Compound & Space group & Method & Result \\
\hline
NiAu2GaO6 & C2/c & r²SCAN+U & average net Bader charge per Ni atom 1.47 e; average net Bader charge per Au atom 1.22 e; average net Bader charge per Ga atom 1.99 e; average net Bader charge per O atom -0.98 e \\
SnLa$_4$AsTe$_2$ & No. 10 & r²SCAN+rVV10 & ε′(633 nm) 6.7; imaginary permittivity ε″ at 633 nm 6.7 \\
Pd12AgAl3 & P4/mmm & DFT (r2SCAN) & volume per atom 15 Å³ per atom \\
V13Rh3 & Amm2 & DFT (r2SCAN) & C$_{44}$ 102 GPa; C$_{55}$ 66.2 GPa; C$_{66}$ 72.1 GPa \\
ZnRh$_2$B$_2$ & No. 139 & DFT (r2SCAN) & mean Bader basin volume V$_{Bader}$ of Rh 15.1 Å^3; mean Bader basin volume V$_{Bader}$ of Zn 11.4 Å^3; mean Bader basin volume V$_{Bader}$ of B 6.3 Å^3 \\
FeZrHf & No. 12 & DFT (r2SCAN) & computed energy gap 0.0 eV \\
AuSbSe & No. 8 & r²SCAN+rVV10 & (ρλ)_max (worst transport axis) 54.3 ×10⁻¹⁶ Ω m² \\
Tl3InNp2Se6 & C2/m & r²SCAN+rVV10 & magnetization 0.27 T; spin polarisation at the Fermi level 100 % \\
K3NdSm2Te6 & C2/m & r²SCAN+rVV10 & DOS effective mass m$_d$* of the conduction band 1.3 m0; 300 K effective density of conduction-band states N$_C$ 3.7e+19 per cm³; gap to the next-higher conduction band 0.26 eV; effective mass (holes) 0.53 m0; m$_h$* (DOS) 1.0 m0; effective valence band density of states (300 K) 2.6e+19 per cm³ \\
Pa$_2$NaKO$_6$ & No. 146 & DFT (r2SCAN) & DOS effective mass m$_d$* of the conduction band 8.6 m0; 300 K effective density of conduction-band states N$_C$ 6.3e+20 per cm³; gap to the next-higher conduction band 0.08 eV; effective mass (holes) 1.8 m0; m$_h$* (DOS) 2.4 m0; effective valence band density of states (300 K) 9.6e+19 per cm³ \\
K2Ca3F8 & C2/m & r²SCAN + spin-orbit coupling & spin-splitting energy ΔE (VB) 0.00 meV; valence-band spin-splitting coefficient α 0.00 eV Å; conduction-band spin splitting 0.00 meV; linear spin-splitting coefficient of the conduction band 0.00 eV Å \\
AlIn$_2$Y$_3$ & No. 123 & DFT (r2SCAN) & formation energy per atom -0.5 eV atom⁻¹ \\
DyTmH2Cl4 & P-6m2 & r²SCAN+rVV10 shifted to the HSE06 gap & long-wavelength refractive index 1.96; electronic part of the relative permittivity (ε$_{el}$) 3.83; 589 nm refractive index 2.00; Δn (long-wavelength limit) 0.112; 589 nm birefringence 0.125; Abbe number 34 \\
Sn3As2Te6 & P-3 & r²SCAN+rVV10 & (ρλ)_max (worst transport axis) 294 ×10⁻¹⁶ Ω m² \\
Au$_3$CuMg$_4$ & No. 166 & DFT (r2SCAN) & volume per atom 17 Å³ per atom \\
Pd5AuGa6 & Cmmm & DFT (r2SCAN) & imaginary part of the interband dielectric function at 3 eV 9.2; imaginary part of the interband dielectric function at 5 eV 8.0 \\